{"formula": "e + Sr(O2CH)2 → O2CH + Sr(O2CH)+ + 2e (dissociative ionization, gas phase)", "xc": "r²SCAN-D4//ωB97X-D3(BJ)", "remark": "not checked against measurements", "0 K thermochemical limit for the reaction [eV]": 10.41}
{"formula": "gas-phase dissociative electron attachment e⁻ + SiI(NMe2)3 → Si(NMe2)3⁻ + I", "xc": "r²SCAN-D4//ωB97X-D3(BJ)", "remark": "not checked against measurements", "0 K thermochemical limit for the reaction [eV]": 2.57}
{"formula": "F-terminated amorphous Al2O3 (7.2 F nm⁻²)", "case": "F atom (bonded to Xe) of intact adsorbed XeF2, θ = 0.90 nm⁻²", "xc": "r²SCAN ΔSCF on r²SCAN+rVV10 geometries", "remark": "its lab check passed, but had no case like this; one small patch, and a learned potential made the glass; the surface is metastable, as it has a lower form; at best metastable, as a reacted form is lower; less sure, as electrons probably drifted into a level that the hole pulls down", "EB(F 1s) (adsorbate-free surface E_vac = 0, calibrated to one experimental line) [eV]": 692.15}
{"formula": "aqueous conversion of [Ga(C3H5NO2S)(H2O)3]⁺ (octahedral, singlet, ligand bound by 1 amine N, 1 carboxyl O and 1 thiol S) to [Ga(C3H6NO2S)(OH)(H2O)3]⁺ (octahedral, singlet, ligand bound by 1 amine N and 1 carboxyl O, protonated at thiol S)", "case": "balanced by liquid water; ligand, in any protonation state: L-cysteinate", "xc": "ωB97M-V/SMD//B3LYP-D4 with no outer waters", "remark": "not checked against measurements", "standard Gibbs energy change at 25 °C [kJ/mol]": 10.1}
{"formula": "InGaZnO4", "sg": "P2/m", "case": "Zn on Ga's site next to Zn on Ga's site, Ga and Zn ordered in rows, charge +1, spin 3/2, about Cs symmetry, nucleus: O with 3 Zn at 2.00 to 2.01 Å, with the most spin", "xc": "DFT-HSE06", "spin-up minus spin-down p occupation in the atom's PAW sphere [electrons]": 0.674}
{"formula": "gas-phase DEA reaction SF6 + e⁻ → SF5 + F⁻", "xc": "r²SCAN-D4//ωB97X-D3(BJ)", "remark": "not checked against measurements", "0 K thermochemical limit for the reaction [eV]": 0.88}
{"formula": "m-HfO2 (001) slab in vacuum (P21/c, 6 cation layers)", "case": "both surfaces substituted, each with 1 × (3 O → 2 N) per 26 Å²", "xc": "one-shot HSE06 on r²SCAN+rVV10 orbitals and geometries", "remark": "not checked against measurements; the k-mesh can miss a band edge", "ionization energy averaged over both surfaces [eV]": 7.48, "EA (average of both surfaces) [eV]": 2.76, "theoretical band gap (counting any surface states) [eV]": 4.7}
{"formula": "substitutional Zr_Hf defect at the (010) 180° domain wall of Pca2_1 HfO2", "case": "with the tetragonal pattern kept and the polar layers in register, at -1% biaxial strain across the polar axis, charge 0, defect at (0, 0, 0) of the non-polar parent's cell, one defect per 53 Å² of wall, wall moving with oxygen staying in its cation tetrahedron", "xc": "PBEsol on r²SCAN+rVV10 geometries", "remark": "not checked against measurements", "activation energy for the domain wall to step through the defect (easier direction) [eV]": 0.143, "Ea for the wall step through the defect, harder direction [eV]": 0.175, "largest overall uphill energy for the domain wall to get past the defect, easier of the two directions [eV]": 0.211, "overall migration barrier of the domain wall past the defect in the harder direction [eV]": 0.213, "energy barrier for moving the defect-free domain wall over the same wall area [eV]": 0.182}
{"formula": "gaseous diisopropylamine (HNiPr2)", "case": "C atom (bonded to H, N and 2 C; one of 2 alike), isolated molecule", "xc": "r²SCAN ΔSCF on r²SCAN+rVV10 geometries", "C 1s XPS binding energy on the vacuum scale with single-line experimental calibration [eV]": 291.16, "C 1s XPS peak shift in binding energy, referenced to C with 4 bonded H neighbours in CH4 vapour [eV]": 0.32, "C 1s initial-state shift vs. C bound to 4 H in CH4(g) [eV]": 1.29, "screening contribution to the C 1s binding energy shift with respect to C bound to 4 H atoms in gaseous CH4 [eV]": -0.97}
{"formula": "anatase titania", "sg": "I41/amd", "case": "N interstitial (N_{i})", "xc": "r²SCAN with HSE06 band edges", "remark": "a lower state may be missing; the host's gap is unsure", "(+2/+3) charge transition level above the VBM [eV]": 2.17, "(+2/+3) charge transition level below the CBM [eV]": 1.46}
{"formula": "the transition state for diffusion of N into the Al-terminated RuAl(100) surface", "case": "the most weakly bound atom of an adsorbed layer of 9.8 N atoms/nm² (7 per cell), with the others left on the surface, between its most stable site on the surface and that up to 2.15 Å deep", "xc": "rev-vdW-DF2", "height h of N above the top atoms of the bare surface [Å]": -1.17, "nearest-neighbor N–Ru distance [Å]": 1.79, "nearest-neighbor N–Al distance [Å]": 2.13, "distance d_N–N to the nearest neighbouring N of the overlayer [Å]": 3.44, "partial charge on N from Bader analysis [e]": -1.60}
{"formula": "cation–anion codoped Pca2₁ ZrO2 (Ta on 3.12% of cation sites, N on 1.56% of anion sites)", "case": "zero pressure, single Zr31TaO63N SQS realization, uniform (no nucleation or domain walls) switching through the tetragonal phase", "xc": "r²SCAN+rVV10", "average anion displacement relative to the cations [Å]": 0.573, "anion effective charge Z_eff averaged over its displacement [e]": -1.97}
{"formula": "splitting of chemisorbed CH3C(O)CHC(C)O into adsorbed CH3C(O)CHCC and an oxygen adatom on Si-terminated CoSi2(111)", "xc": "RPBE//rev-vdW-DF2", "remark": "not checked against measurements; the surface itself rearranges", "surface reaction energy ΔE, each adsorbate in its own cell [eV]": 0.29}
{"formula": "amorphous Si3N4 with 4.3 NH2 and 4.3 NH per nm²", "case": "full inhibitor layer of butanethiol (bound by BuSH + NH2* → C4H9S* + NH3), 1.16 nm² cell, 2.6 molecules per nm²", "xc": "optB88-vdW//r²SCAN+rVV10", "remark": "r2SCAN+rVV10 missed its lab check on layers' densities and losses; one patch of a glass that a learned potential made; the slab has a lower form; this layer may not form", "mean energy of reaction per molecule [eV]": -0.51, "reaction energy for reinstating the most weakly bound molecule in the layer [eV]": -0.56}
{"formula": "Mo-terminated A15 Mo3Al(001) / 2.7 O atoms per nm² / AlMo2-terminated A15 Mo3Al(001) junction", "case": "lower layer first, close-packed rows parallel", "xc": "r²SCAN + Landauer transport", "remark": "this method missed its lab check on sharp joins of pure metals; an idealized interface; it has moments that may be an artifact", "specific resistance [fΩ m²]": 1.30, "average electron reflection coefficient [%]": 42.3, "Landauer–Büttiker conductance per unit area [×10¹⁵ S/m²]": 0.3251}
{"formula": "chlorine incorporated in place of oxygen in an amorphous In-Zn-O network (In-to-Zn ratio of 1 to 2)", "case": "at an O site originally bonded to Zn at 2.02 Å, In at 2.09 Å, In at 2.13 Å, Zn at 2.22 Å, Fermi level at the conduction band minimum, against ½Cl2 and ½O2", "xc": "DFT-r2SCAN", "remark": "a learned potential made the glass; not checked against measurements; one site in one model; may include the glass's own relaxation; the ion has left its site, so it's more like an interstitial near a neutral vacancy; in a larger cell the conduction band may take its electrons", "formation energy at charge -1 [eV]": 2.16}
{"formula": "monoclinic gallia", "case": "N interstitial (N_{i}), total magnetic moment 1 μB for q = +2 and 2 μB for q = +1, metastable configuration at q = +2", "xc": "r²SCAN + one-dimensional multiphonon theory with HSE06 coupling", "remark": "from an extrapolated curve; other routes probably dominate; depends on where the coupling is taken; such values missed their lab check badly, and real capture can be far faster", "direct MPE electron capture cross section at 300 K (initial charge +2) [cm²]": 2.2e-16}
{"formula": "Ge-Cl bond breaking in Ge(OH)3-Cl (etch species: OH⁻, solvent: water)", "case": "microsolvated by 3 extra waters, 1 mol/L etchant, associative route, not the most favorable path found", "xc": "DLPNO-CCSD(T)/CBS//B3LYP-D4 plus ωB97M-V/SMD solvation", "remark": "this method missed its lab check", "maximum Gibbs energy rise from the reactants or any minimum to a later transition state at 25 °C [kJ/mol]": 49.7}
{"formula": "adsorbed Ir cluster of 6 atoms on alpha-cristobalite SiO2 (101) having 4.9 NH2 sites per nm²", "case": "without surface reaction", "xc": "rev-vdW-DF2", "remark": "the same calculation in r2SCAN+rVV10 missed its lab check; may include a change of the surface itself; the program warned about an electronic state; the surface is metastable, as it has a lower form", "energy of the heaped or upright form less the flat-lying form [eV]": -1.91}
{"formula": "elemental silicon (Si)", "case": "Re substitutional (Re_{Si}), net magnetization 1 μB (q = 0), 0 μB (q = -1)", "xc": "HISS", "ΔQ (0/-1) [amu^½ Å]": 0.58, "maximum displacement of any atom between the q = 0 and q = -1 geometries [Å]": 0.04}
{"formula": "interstitial C at the asymmetric 61.9° grain boundary (1 -5 5)/(-7 -1 1) (Σ17) in bcc Mo", "case": "site ranked 7 of 64 from the most stable by a learned potential, 0.71 solute atoms per nm²", "xc": "r²SCAN + Landauer transport", "remark": "this method missed its lab check on pure metals' clean boundaries", "increase in resistance-area product over the clean boundary [fΩ m²]": -0.024, "specific resistance [fΩ m²]": 0.928, "mean electron reflectance with the (1 -5 5) grain as the incident side [%]": 51.4, "mean electron reflectance with the (-7 -1 1) grain as the incident side [%]": 54.1, "Landauer–Büttiker conductance per unit area [×10¹⁵ S/m²]": 0.5683}
{"formula": "gas-phase dissociative ionization e⁻ + SiMe3Br → SiMe3 + Br⁺ + 2 e⁻", "xc": "CCSD(T)//ωB97X-D3(BJ)", "remark": "not checked against measurements", "0 K thermochemical limit for the reaction [eV]": 15.98}
{"formula": "aqueous Si-C hydrolysis of low-k OSG (cluster model SiF3-CH3)", "case": "2 additional explicit water molecules, pure water, associative mechanism", "xc": "ωB97M-V/SMD//B3LYP-D4", "remark": "this method missed its lab check; the change with temperature is unreliable", "maximum Gibbs energy rise from the reactants or any minimum to a later transition state at 80 °C [kJ/mol]": 168.0, "log10 of the pseudo-first-order Eyring rate constant per bond in s⁻¹ at 80 °C in pure water": -12.0, "maximum Gibbs energy rise from the reactants or any minimum to a later transition state at 160 °C [kJ/mol]": 183.1, "log10 of the pseudo-first-order Eyring rate constant per bond in s⁻¹ at 160 °C in pure water": -9.1}
{"formula": "CCHCCHC* → CCHC* + CHC* on TiSi(210) (Si-term., b < c < a)", "xc": "optB88-vdW//rev-vdW-DF2", "remark": "the same calculation in rev-vdW-DF2 missed its lab check; the barrier may be too low, as DFT didn't follow the whole path", "reaction barrier measured from the adsorbed reactant [eV]": 1.28}